crystal	symmetry	case	method	calculated band gap in LDA [eV]
CuRuScZr	P4/nmm, tetragonal	compare: mixture	DFT-LDA	0.00
C<sub>8</sub>Hf<sub>3</sub>Mo<sub>4</sub>Ta	P6<sub>3</sub>/mmc, hexagonal	compare: mixture	DFT-LDA	0.00